Computed values

Compound	Space group	System	Functional	Remark	Result
cubic In2O3	-	defect pair of the O self-interstitial and a Ti substitutional on In, lowest-energy structure taken separately for each charge	DD-r2SCAN	not checked against measurements	lowest principal value of the elastic dipole (positive if it expands the crystal) (charge -1, Fermi level at the valence band top) -1.9 eV; middle principal value of the elastic dipole (positive if it expands the crystal) (charge -1, Fermi level at the valence band top) 4.1 eV; highest principal value of the elastic dipole (positive if it expands the crystal) (charge -1, Fermi level at the valence band top) 8.2 eV
cubic Y2O3	Ia-3	interstitial H, in its lowest form at each charge	DFT-r2SCAN	not checked against measurements	lowest principal value of the elastic dipole (positive if it expands the crystal) (charge +1, Fermi level at the valence band top) 0.2 eV; middle principal value of the elastic dipole (positive if it expands the crystal) (charge +1, Fermi level at the valence band top) 2.3 eV; highest principal value of the elastic dipole (positive if it expands the crystal) (charge +1, Fermi level at the valence band top) 4.7 eV
wurtzite GaN	P63mc	Hf on Ga's site, in its lowest form at each charge	DFT-r2SCAN	not checked against measurements	lowest principal value of the elastic dipole (positive if it expands the crystal) (charge +1, Fermi level at the valence band top) 4.9 eV; middle principal value of the elastic dipole (positive if it expands the crystal) (charge +1, Fermi level at the valence band top) 11.1 eV; highest principal value of the elastic dipole (positive if it expands the crystal) (charge +1, Fermi level at the valence band top) 11.1 eV
monoclinic HfO2	P21/c	F on O's site next to a vacancy of O, in its lowest form at each charge	DFT-r2SCAN	not checked against measurements	lowest principal value of the elastic dipole (positive if it expands the crystal) (charge -1, Fermi level at the valence band top) -2.2 eV; middle principal value of the elastic dipole (positive if it expands the crystal) (charge -1, Fermi level at the valence band top) -0.9 eV; highest principal value of the elastic dipole (positive if it expands the crystal) (charge -1, Fermi level at the valence band top) 7.8 eV
cubic diamond (C)	-	defect pair of a H interstitial defect and a N substitutional, lowest-energy structure taken separately for each charge	DFT-HSE06	-	lowest principal value of the elastic dipole (positive if it expands the crystal) (charge 0) -0.6 eV; middle principal value of the elastic dipole (positive if it expands the crystal) (charge 0) -0.6 eV; highest principal value of the elastic dipole (positive if it expands the crystal) (charge 0) 41.4 eV
C11b MoSi2	-	Rh substitutional on Mo	DFT-PBEsol	not checked against measurements	lowest principal value of the elastic dipole (positive if it expands the crystal) -3.4 eV; middle principal value of the elastic dipole (positive if it expands the crystal) 0.6 eV; highest principal value of the elastic dipole (positive if it expands the crystal) 0.6 eV
diamond cubic Si	Fd-3m	defect pair of a Zn substitutional and an As substitutional, lowest-energy structure taken separately for each charge	DD-r2SCAN	-	lowest principal value of the elastic dipole (positive if it expands the crystal) (charge -1, Fermi level at the valence band top) 1.9 eV; middle principal value of the elastic dipole (positive if it expands the crystal) (charge -1, Fermi level at the valence band top) 2.2 eV; highest principal value of the elastic dipole (positive if it expands the crystal) (charge -1, Fermi level at the valence band top) 2.2 eV
β-Si3N4	P63/m	interstitial O, in the lowest form on its migration path	DFT-PBEsol	a rival form or path lies close; not checked against measurements	lowest principal value of the elastic dipole (positive if it expands the crystal) (charge -2, Fermi level at the valence band top) -2.3 eV; middle principal value of the elastic dipole (positive if it expands the crystal) (charge -2, Fermi level at the valence band top) 2.7 eV; highest principal value of the elastic dipole (positive if it expands the crystal) (charge -2, Fermi level at the valence band top) 13.8 eV
Mo	Im-3m	Ti on Mo's site next to a vacancy of Mo, in the lowest form on its migration path	DFT-PBEsol	a rival form or path lies close; this method missed its lab check	lowest principal value of the elastic dipole (positive if it expands the crystal) -10.8 eV; middle principal value of the elastic dipole (positive if it expands the crystal) -10.6 eV; highest principal value of the elastic dipole (positive if it expands the crystal) -10.4 eV
zinc-blende GaAs	F-43m	Cl on As's site, in its lowest form at each charge	DD-r2SCAN	-	lowest principal value of the elastic dipole (positive if it expands the crystal) (charge 0) -8.6 eV; middle principal value of the elastic dipole (positive if it expands the crystal) (charge 0) 3.0 eV; highest principal value of the elastic dipole (positive if it expands the crystal) (charge 0) 8.6 eV
zinc-blende AlAs	F-43m	interstitial F, in the lowest form on its migration path	DFT-r2SCAN	not checked against measurements	lowest principal value of the elastic dipole (positive if it expands the crystal) (charge -1, Fermi level at the valence band top) 0.2 eV; middle principal value of the elastic dipole (positive if it expands the crystal) (charge -1, Fermi level at the valence band top) 2.9 eV; highest principal value of the elastic dipole (positive if it expands the crystal) (charge -1, Fermi level at the valence band top) 3.8 eV
hexagonal La2O3	-	Ge substitutional on La, lowest-energy structure taken separately for each charge	DD-r2SCAN	not checked against measurements	lowest principal value of the elastic dipole (positive if it expands the crystal) (charge +1, Fermi level at the valence band top) -8.8 eV; middle principal value of the elastic dipole (positive if it expands the crystal) (charge +1, Fermi level at the valence band top) -8.8 eV; highest principal value of the elastic dipole (positive if it expands the crystal) (charge +1, Fermi level at the valence band top) 4.5 eV
ordered Hf0.5Zr0.5O2	Pc	defect pair of a H interstitial defect and a H interstitial defect, alloy with ordered site occupancies, energetically preferred defect structure taken separately for each charge	DD-r2SCAN	not checked against measurements	lowest principal value of the elastic dipole (positive if it expands the crystal) (charge 0) 6.3 eV; middle principal value of the elastic dipole (positive if it expands the crystal) (charge 0) 6.7 eV; highest principal value of the elastic dipole (positive if it expands the crystal) (charge 0) 9.3 eV
L12 Al3Sc	-	P substitutional on Al	DFT-r2SCAN	not checked against measurements	lowest principal value of the elastic dipole (positive if it expands the crystal) -3.3 eV; middle principal value of the elastic dipole (positive if it expands the crystal) -3.3 eV; highest principal value of the elastic dipole (positive if it expands the crystal) 1.4 eV
wurtzite AlN	P63mc	O on N's site next to Si on Al's site, in its lowest form at each charge	DFT-HSE06	not checked against measurements	lowest principal value of the elastic dipole (positive if it expands the crystal) (charge 0) -1.4 eV; middle principal value of the elastic dipole (positive if it expands the crystal) (charge 0) -1.3 eV; highest principal value of the elastic dipole (positive if it expands the crystal) (charge 0) 12.0 eV
InGaZnO4	P2/m	Li on Zn's site next to a vacancy of O, with its cations ordered, in its lowest form at each charge	DFT-HSE06	not checked against measurements	lowest principal value of the elastic dipole (positive if it expands the crystal) (charge -1, Fermi level at the valence band top) -5.0 eV; middle principal value of the elastic dipole (positive if it expands the crystal) (charge -1, Fermi level at the valence band top) -4.2 eV; highest principal value of the elastic dipole (positive if it expands the crystal) (charge -1, Fermi level at the valence band top) -1.5 eV
β-Ga2O3	-	Ar interstitial defect, at the global minimum of its migration energy profile	DFT-HSE06	not checked against measurements	lowest principal value of the elastic dipole (positive if it expands the crystal) (charge 0) 13.3 eV; middle principal value of the elastic dipole (positive if it expands the crystal) (charge 0) 20.5 eV; highest principal value of the elastic dipole (positive if it expands the crystal) (charge 0) 25.3 eV
rock-salt TiN	-	Re substitutional on Ti	DFT-r2SCAN	not checked against measurements	lowest principal value of the elastic dipole (positive if it expands the crystal) 0.7 eV; middle principal value of the elastic dipole (positive if it expands the crystal) 1.6 eV; highest principal value of the elastic dipole (positive if it expands the crystal) 1.6 eV
corundum (Al2O3)	-	Ca interstitial defect, at the global minimum of its migration energy profile	DFT-PBEsol	not checked against measurements	lowest principal value of the elastic dipole (positive if it expands the crystal) (charge +2, Fermi level at the valence band top) 22.2 eV; middle principal value of the elastic dipole (positive if it expands the crystal) (charge +2, Fermi level at the valence band top) 27.6 eV; highest principal value of the elastic dipole (positive if it expands the crystal) (charge +2, Fermi level at the valence band top) 50.1 eV
wurtzite BeO	-	oxygen–beryllium divacancy, lowest-energy structure taken separately for each charge	DFT-HSE06	not checked against measurements	lowest principal value of the elastic dipole (positive if it expands the crystal) (charge -1, Fermi level at the valence band top) -0.2 eV; middle principal value of the elastic dipole (positive if it expands the crystal) (charge -1, Fermi level at the valence band top) 6.1 eV; highest principal value of the elastic dipole (positive if it expands the crystal) (charge -1, Fermi level at the valence band top) 6.4 eV
periclase (MgO)	-	magnesium divacancy, lowest-energy structure taken separately for each charge	HSEsol	the pair may not be bound; the supercell may bias an open shell's anisotropy; not checked against measurements	lowest principal value of the elastic dipole (positive if it expands the crystal) (charge -3, Fermi level at the valence band top) 8.4 eV; middle principal value of the elastic dipole (positive if it expands the crystal) (charge -3, Fermi level at the valence band top) 11.5 eV; highest principal value of the elastic dipole (positive if it expands the crystal) (charge -3, Fermi level at the valence band top) 13.0 eV
3C-SiC	F-43m	interstitial Co, in the lowest form on its migration path	DFT-PBEsol	not checked against measurements	lowest principal value of the elastic dipole (positive if it expands the crystal) (charge 0) 10.7 eV; middle principal value of the elastic dipole (positive if it expands the crystal) (charge 0) 11.3 eV; highest principal value of the elastic dipole (positive if it expands the crystal) (charge 0) 11.6 eV
CuAu-I ordered In0.5Ga0.5As	-	As on the Ga site, alloy with ordered site occupancies, energetically preferred defect structure taken separately for each charge	DD-r2SCAN	not checked against measurements	lowest principal value of the elastic dipole (positive if it expands the crystal) (charge +2, Fermi level at the valence band top) 0.3 eV; middle principal value of the elastic dipole (positive if it expands the crystal) (charge +2, Fermi level at the valence band top) 5.2 eV; highest principal value of the elastic dipole (positive if it expands the crystal) (charge +2, Fermi level at the valence band top) 5.2 eV
theta-CuAl2	-	Sn substitutional on Cu	RPBE	not checked against measurements	lowest principal value of the elastic dipole (positive if it expands the crystal) 10.3 eV; middle principal value of the elastic dipole (positive if it expands the crystal) 10.3 eV; highest principal value of the elastic dipole (positive if it expands the crystal) 15.4 eV
hexagonal close-packed Ru	-	Li substitutional	RPBE	the same calculation in PBEsol missed its lab check	lowest principal value of the elastic dipole (positive if it expands the crystal) -2.6 eV; middle principal value of the elastic dipole (positive if it expands the crystal) -2.6 eV; highest principal value of the elastic dipole (positive if it expands the crystal) -0.5 eV
ZrSiO4	I41/amd	La on Zr's site, in its lowest form at each charge	DD-r2SCAN	the supercell may bias an open shell's anisotropy; not checked against measurements	lowest principal value of the elastic dipole (positive if it expands the crystal) (charge +1, Fermi level at the valence band top) 25.5 eV; middle principal value of the elastic dipole (positive if it expands the crystal) (charge +1, Fermi level at the valence band top) 29.2 eV; highest principal value of the elastic dipole (positive if it expands the crystal) (charge +1, Fermi level at the valence band top) 32.7 eV
α-Ti	P63/mmc	Ti vacancy, at the global minimum of its migration energy profile	DFT-r2SCAN	the same calculation in PBEsol missed its lab check	lowest principal value of the elastic dipole (positive if it expands the crystal) -6.9 eV; middle principal value of the elastic dipole (positive if it expands the crystal) -3.8 eV; highest principal value of the elastic dipole (positive if it expands the crystal) -3.8 eV
tetragonal rutile SnO2	-	Si substitutional on Sn, lowest-energy structure taken separately for each charge	DFT-HSE06	not checked against measurements	lowest principal value of the elastic dipole (positive if it expands the crystal) (charge 0) -24.3 eV; middle principal value of the elastic dipole (positive if it expands the crystal) (charge 0) -17.5 eV; highest principal value of the elastic dipole (positive if it expands the crystal) (charge 0) -15.7 eV
orthorhombic NiSi	Pnma	Pt substitutional on Ni	RPBE	not checked against measurements	lowest principal value of the elastic dipole (positive if it expands the crystal) 6.3 eV; middle principal value of the elastic dipole (positive if it expands the crystal) 6.8 eV; highest principal value of the elastic dipole (positive if it expands the crystal) 7.3 eV
CaF2-type CoSi2	-	defect pair of a missing Co atom and a Pt substitutional on Co, at the global minimum of its migration energy profile	DFT-r2SCAN	a rival form or path lies close; not checked against measurements	lowest principal value of the elastic dipole (positive if it expands the crystal) 5.7 eV; middle principal value of the elastic dipole (positive if it expands the crystal) 5.8 eV; highest principal value of the elastic dipole (positive if it expands the crystal) 6.1 eV
C54 TiSi2	Fddd	Ir on Ti's site	DFT-PBEsol	not checked against measurements	lowest principal value of the elastic dipole (positive if it expands the crystal) -5.7 eV; middle principal value of the elastic dipole (positive if it expands the crystal) -4.7 eV; highest principal value of the elastic dipole (positive if it expands the crystal) -3.1 eV
low quartz (SiO2)	-	N substitutional on O, lowest-energy structure taken separately for each charge	DD-r2SCAN	the supercell may bias an open shell's anisotropy; not checked against measurements	lowest principal value of the elastic dipole (positive if it expands the crystal) (charge +1, Fermi level at the valence band top) -1.0 eV; middle principal value of the elastic dipole (positive if it expands the crystal) (charge +1, Fermi level at the valence band top) 1.4 eV; highest principal value of the elastic dipole (positive if it expands the crystal) (charge +1, Fermi level at the valence band top) 2.1 eV